First-principles data

formula & symmetry & case & functional & remark & result \\
\hline
amorphous indium-gallium oxide (1:5 In:Ga) & - & O atom (neighbours Ga at 1.78 Å (which has 4 O), Ga at 1.86 Å (5 O); 2.41 Å from the defect) at an O vacancy (charge +2; the missing O was bonded to 3 Ga; nearest metals Ga at 1.9 Å, Ga at 2.2 Å, Ga at 2.8 Å, Ga at 3.0 Å and Ga at 3.3 Å) & HSE06 ΔSCF on r2SCAN geometries & not checked against measurements; a learned potential made the glass; includes a lasting rearrangement of the glass; without the cell's charged background, about 0.2 eV higher per unit of positive charge & core-level O 1s binding-energy shift (relative to its element's mean in the defect-free film) -1.12 eV \\
amorphous SiO2 with 2.1 OSiMe3 and 2.1 OH per nm² & - & O atom (in C11H20O2; bonded to C, and to Si of the surface; accepting an H bond from O) of reacted 2,2,6,6-tetramethyl-3,5-heptanedione (enol) (turned into C12H23O2 (with CH3 from the slab, on Si)), coverage 0.69 per nm² & HSE06 ΔSCF on r2SCAN+rVV10 geometries & not checked against measurements; one small patch, and a learned potential made the glass; the surface is metastable, as it has a lower form; other products may be lower & core-level O 1s binding-energy shift (relative to O bonded to C in gaseous Hthd) -0.44 eV \\
all-amorphous Al2O3-on-InGa3Zn2O8 stack & - & O atom (bonded to 1 H at 0.98 Å, 1 Ga at 1.85 Å and 1 Zn at 2.00 Å; bonded to the added H; 1.6 Å into the amorphous InGa3Zn2O8 from the interface) at a Ga vacancy with added H (charge 0; 1.5 Å into the amorphous InGa3Zn2O8 from the interface) in a stack & HSE06 ΔSCF & atoms' shifts narrowly missed their lab check; one small model of the interface; includes a wider rearrangement of the stack; atoms move off their sites & core-level O 1s binding-energy shift (relative to the mean line inside the amorphous InGa3Zn2O8 without the defect) 1.82 eV \\
bare W(110) & - & O atom (in C3NiO3; bonded to C, and to W of the surface; one of 2 alike) of the adsorbed product of the step Ni(CO)4 → Ni(CO)3* + CO*, coverage 0.88 per nm² & r2SCAN ΔSCF on r2SCAN+rVV10 geometries & not checked against measurements; the product may have lower forms & core-level O 1s binding-energy shift (relative to O bonded to C in gaseous Ni(CO)4, after adding the adsorbate-free surface's work function) -4.70 eV; initial-state part of the O 1s shift (relative to O bonded to C in gaseous Ni(CO)4, after adding the adsorbate-free surface's work function) -1.07 eV; final-state (screening) part of the O 1s shift (relative to O bonded to C in gaseous Ni(CO)4, after adding the adsorbate-free surface's work function) -3.63 eV \\
TaN(001)–amorphous Al2O3–TaN(001) junction with O added at an areal density of 4.8 nm⁻² & - & O atom (bonded to 3 Al at 1.75 to 1.84 Å; 2.8 Å from the defect's centre; 3.6 Å into the amorphous Al2O3 from the electrode's outer plane) at interstitial O (2.0 Å into the amorphous Al2O3 from the electrode's outer plane) in a stack & LAK ΔSCF on r2SCAN geometries & atoms' shifts narrowly missed their lab check; one small model of the interface; the stack has a lower, rebuilt form; includes a wider rearrangement of the stack; atoms move off their sites; the shift's zero is unsure by a few tenths of an eV & core-level O 1s binding-energy shift (relative to the mean line 3 to 5.5 Å from the metal in the amorphous Al2O3 without the defect) -0.92 eV \\
all-amorphous Al2O3-on-InGaZnO4 stack & - & O atom (bonded to 1 Ga at 1.97 Å, 1 Zn at 2.09 Å and 2 In at 2.11 to 2.45 Å; 1.2 Å from the defect's centre; 6.8 Å into the amorphous InGaZnO4 from the other interface) at an O vacancy (charge +2; 6.4 Å into the amorphous InGaZnO4 from the interface) in a stack & HSE06 ΔSCF & atoms' shifts narrowly missed their lab check; one small model of the interface; includes a wider rearrangement of the stack; atoms move off their sites; the defect has rebonded away from its first site & core-level O 1s binding-energy shift (relative to the same atom without the defect) 1.22 eV \\
amorphous phase of In-Ga-Zn-O with 5:1:3 cation stoichiometry & - & O atom (neighbours Zn at 2.02 Å (which has 3 O), Zn at 2.04 Å (4 O), In at 2.12 Å (5 O), In at 2.18 Å (5 O); 2.82 Å from the defect) at an O vacancy holding one H (charge +1; as H on metal; the missing O was bonded to 2 In and 2 Zn; nearest metals In at 1.9 Å, Zn at 2.0 Å, Zn at 2.4 Å, In at 2.6 Å and Ga at 3.5 Å) & r2SCAN ΔSCF & not checked against measurements; a learned potential made the glass; without the cell's charged background, about 0.2 eV higher per unit of positive charge & core-level O 1s binding-energy shift (relative to its element's mean in the defect-free film) 0.43 eV \\
amorphous InGaZnO4 cooled from the melt at 3 K/ps & - & O atom (neighbours Ga at 2.11 Å (which has 5 O), In at 2.16 Å (5 O), In at 2.18 Å (5 O), In at 2.20 Å (6 O); 3.09 Å from the defect) at an O vacancy (charge +2; the missing O was bonded to 1 Ga and 2 Zn; nearest metals Zn at 2.1 Å, Ga at 2.1 Å, Zn at 2.9 Å, In at 2.9 Å and Ga at 3.1 Å) & HSE06 ΔSCF on r2SCAN geometries & not checked against measurements; a learned potential made the glass; includes a lasting rearrangement of the glass; without the cell's charged background, about 0.2 eV higher per unit of positive charge & core-level O 1s binding-energy shift (relative to its element's mean in the defect-free film) -0.42 eV \\
all-amorphous HfO2-on-InGaZn4O7 stack & - & O atom (bonded to 3 Zn at 1.97 to 2.06 Å and 1 In at 2.07 Å; 4.4 Å from the defect's centre; 2.8 Å into the amorphous InGaZn4O7 from the interface) at an O vacancy (charge +2; 0.6 Å into the amorphous InGaZn4O7 from the interface) in a stack & HSE06 ΔSCF & atoms' shifts narrowly missed their lab check; one small model of the interface; includes a wider rearrangement of the stack & core-level O 1s binding-energy shift (relative to the same atom without the defect) 0.85 eV \\
all-amorphous HfO2-on-In3GaZn2O8 stack & - & O atom (bonded to 2 Hf at 1.97 to 2.04 Å and 1 Zn at 2.08 Å; 2.5 Å from the defect's centre; 1.6 Å into the amorphous HfO2 from the interface) at interstitial O (charge -2; 0.7 Å into the amorphous HfO2 from the interface) in a stack & r2SCAN ΔSCF on HSE06 geometries & atoms' shifts narrowly missed their lab check; one small model of the interface; includes a wider rearrangement of the stack & core-level O 1s binding-energy shift (relative to the mean line inside the amorphous HfO2 without the defect) -0.96 eV \\
amorphous indium-gallium oxide (2:1 In:Ga) & - & O atom (of a hydroxyl; neighbours In at 2.16 Å (which has 6 O), In at 2.27 Å (6 O), In at 2.32 Å (6 O); H at 0.991 Å; 0.99 Å from the defect) at interstitial H (charge -1; as a hydroxyl; nearest metals In at 2.5 Å, In at 2.7 Å, In at 2.7 Å, In at 2.7 Å and In at 2.8 Å) & HSE06 ΔSCF on r2SCAN geometries & a learned potential made the glass; metals trap two of the electrons, and in HSE06 such forms are almost never as stable as charge +1; includes a lasting rearrangement of the glass; without the cell's charged background, about 0.2 eV higher per unit of positive charge & core-level O 1s binding-energy shift (relative to its element's mean in the defect-free film) 1.24 eV \\
alpha-quartz GeO2 & P3121 & Ti on Ge's site, charge 0, atom: O with 1 Ge at 1.74 Å and 1 Ti at 1.81 Å, 1.8 Å from the defect & r2SCAN ΔSCF & such values missed their lab check & core-level O 1s binding-energy shift (relative to the perfect crystal) -0.65 eV; initial-state part of the O 1s shift (relative to the perfect crystal) -0.34 eV; final-state (screening) part of the O 1s shift (relative to the perfect crystal) -0.31 eV \\
amorphous In-Ga-Zn oxide (In:Ga:Zn = 2:1:3) & - & O atom (of a hydroxyl; neighbours Zn at 2.06 Å (which has 4 O), In at 2.28 Å (5 O), In at 2.38 Å (5 O); H at 0.981 Å; 0.98 Å from the defect) at interstitial H (charge +1; as a hydroxyl; nearest metals Zn at 2.4 Å, In at 2.7 Å, In at 2.7 Å, Zn at 2.9 Å and Zn at 3.0 Å) & LAK ΔSCF on r2SCAN geometries & a learned potential made the glass; without the cell's charged background, about 0.2 eV higher per unit of positive charge & core-level O 1s binding-energy shift (relative to its element's mean in the defect-free film) 1.63 eV \\
amorphous indium-gallium oxide (3:1 In:Ga) & - & O atom (of a hydroxyl; neighbours Ga at 1.97 Å (which has 4 O), In at 2.34 Å (5 O), In at 2.64 Å (6 O); H at 0.986 Å; 0.99 Å from the defect) at an O vacancy holding two H (charge +2; as one H on metal and a hydroxyl; the missing O was bonded to 2 In and 2 Ga; nearest metals Ga at 1.8 Å, In at 2.4 Å, Ga at 2.4 Å, In at 2.4 Å and Ga at 3.4 Å) & r2SCAN ΔSCF & a learned potential made the glass; without the cell's charged background, about 0.2 eV higher per unit of positive charge & core-level O 1s binding-energy shift (relative to its element's mean in the defect-free film) 1.93 eV \\
monoclinic HfO2 & P21/c & In on Hf's site next to Zr on Hf's site, charge -1, atom: O with 1 Zr at 2.01 Å, 1 Hf at 2.09 Å and 1 In at 2.12 Å, 2.0 Å from the defect & HSE06 ΔSCF on r2SCAN geometries & such values missed their lab check & core-level O 1s binding-energy shift (relative to the same site in the perfect crystal) -0.51 eV; core-level O 1s binding-energy shift (relative to the mean over O's sites in the perfect crystal) -0.77 eV \\
amorphous ZrO2 on amorphous Al2O3 & - & O atom (bonded to 3 Al at 1.77 to 1.83 Å; 1.9 Å from the defect's centre; 3.2 Å into the amorphous Al2O3 from the interface) at an O vacancy (charge +2; 4.2 Å into the amorphous Al2O3 from the interface) in a stack & r2SCAN ΔSCF on HSE06 geometries & atoms' shifts narrowly missed their lab check; one small model of the interface; includes a wider rearrangement of the stack & core-level O 1s binding-energy shift (relative to the same atom without the defect) 0.42 eV \\
hexagonal lanthanum oxide & P-3m1, No. 164 & Al-vacancy pair (Al_{La}–Va_{La}), charge -3, atom: O with 1 Al at 1.79 Å and 2 La at 2.30 Å, 1.8 Å from the defect & HSE06 ΔSCF on r2SCAN geometries & such values missed their lab check & core-level O 1s binding-energy shift (relative to the same site in the perfect crystal) -0.28 eV; core-level O 1s binding-energy shift (relative to the mean over O's sites in the perfect crystal) -0.14 eV \\
amorphous In-Zn oxide (In:Zn = 1:5) & - & O atom (neighbours Zn at 1.93 Å (which has 4 O), Zn at 1.97 Å (4 O), Zn at 2.03 Å (4 O), In at 2.14 Å (5 O); 2.63 Å from the defect) at interstitial H (charge -1; as H on metal; nearest metals In at 1.8 Å, Zn at 1.8 Å, Zn at 2.8 Å, Zn at 2.9 Å and Zn at 3.0 Å) & HSE06 ΔSCF on r2SCAN geometries & not checked against measurements; a learned potential made the glass; usually not the lowest form at this charge; without the cell's charged background, about 0.2 eV higher per unit of positive charge & core-level O 1s binding-energy shift (relative to its element's mean in the defect-free film) -0.24 eV \\
amorphous phase of In-Ga-Zn-O with 3:1:1 cation stoichiometry & - & O atom (neighbours Zn at 1.85 Å (which has 4 O), Zn at 1.95 Å (4 O), In at 2.15 Å (5 O); 2.55 Å from the defect) at interstitial H (charge -1; as H on metal; nearest metals Zn at 1.6 Å, In at 1.9 Å, In at 2.3 Å, Zn at 3.0 Å and Zn at 3.5 Å) & r2SCAN ΔSCF & not checked against measurements; a learned potential made the glass; usually not the lowest form at this charge; without the cell's charged background, about 0.2 eV higher per unit of positive charge & core-level O 1s binding-energy shift (relative to its element's mean in the defect-free film) -1.12 eV \\
amorphous indium-zinc oxide (5:1 In:Zn) & - & O atom (neighbours Zn at 2.06 Å (which has 4 O), In at 2.17 Å (5 O), In at 2.22 Å (6 O), In at 2.33 Å (5 O); 2.49 Å from the defect) at an O vacancy (charge 0; the missing O was bonded to 3 In and 1 Zn; nearest metals In at 2.1 Å, Zn at 2.1 Å, In at 2.1 Å, In at 2.4 Å and In at 3.8 Å) & r2SCAN ΔSCF & not checked against measurements; a learned potential made the glass; it may ionize in a larger cell & core-level O 1s binding-energy shift (relative to its element's mean in the defect-free film) 0.35 eV \\
amorphous HfO2 on amorphous InGaZnO4 & - & O atom (bonded to 1 Ga at 1.91 Å, 2 Zn at 2.02 to 2.16 Å and 1 Sn at 2.15 Å; bonded to the added Sn; 1.7 Å into the amorphous InGaZnO4 from the interface) at Sn on Ga's site (charge +1; 3.3 Å into the amorphous InGaZnO4 from the interface) in a stack & r2SCAN ΔSCF on HSE06 geometries & atoms' shifts narrowly missed their lab check; one small model of the interface; includes a wider rearrangement of the stack & core-level O 1s binding-energy shift (relative to the same atom without the defect) 0.94 eV \\
nitrided SiO2 on the polar faces of 4H-SiC & - & O atom (bonded to 1 C at 1.42 Å and 1 Si at 1.62 Å with an angle of 138°; 3.0 Å from the defect's centre; 0.6 Å into the amorphous SiO2 from the interface at the C face (000-1) of 4H-SiC) at interstitial H (charge +1; 0.2 Å into the amorphous SiO2 from the interface at the C face (000-1) of 4H-SiC) in a stack & HSE06 ΔSCF & atoms' shifts narrowly missed their lab check; one small model of the interface & core-level O 1s binding-energy shift (relative to the same atom without the defect) 0.51 eV \\
amorphous In-Ga-Zn oxide (In:Ga:Zn = 1:2:1) & - & O atom (neighbours Zn at 1.93 Å (which has 4 O), Ga at 1.96 Å (4 O), In at 2.14 Å (5 O), In at 2.58 Å (6 O); 2.04 Å from the defect) at an O vacancy with one H 3.9 Å away (charge -1; as H on metal; the missing O was bonded to 1 In, 2 Ga and 1 Zn; the metals nearest to the vacant site are Ga at 1.8 Å, In at 2.0 Å, In at 2.2 Å, Zn at 2.5 Å and In at 3.2 Å) & r2SCAN ΔSCF & not checked against measurements; a learned potential made the glass; the structure isn't a minimum in HSE06; metals trap two of the electrons, and in HSE06 such forms are almost never as stable as charge +1; without the cell's charged background, about 0.2 eV higher per unit of positive charge & core-level O 1s binding-energy shift (relative to its element's mean in the defect-free film) -0.95 eV \\
amorphous In-Ga-Zn oxide (In:Ga:Zn = 3:1:2) & - & O atom (neighbours Zn at 1.86 Å (which has 4 O), Zn at 1.95 Å (4 O), Zn at 1.99 Å (4 O), In at 2.45 Å (4 O); 3.61 Å from the defect) at an O vacancy with one H 2.1 Å away (charge -1; as H on metal; the missing O was bonded to 3 In; the metals nearest to the vacant site are In at 1.8 Å, In at 2.1 Å, In at 2.5 Å, In at 3.7 Å and In at 3.7 Å) & LAK ΔSCF on r2SCAN geometries & not checked against measurements; a learned potential made the glass; the structure isn't a minimum in HSE06; it may ionize in a larger cell; metals trap two of the electrons, and in HSE06 such forms are almost never as stable as charge +1; without the cell's charged background, about 0.2 eV higher per unit of positive charge & core-level O 1s binding-energy shift (relative to its element's mean in the defect-free film) -0.46 eV \\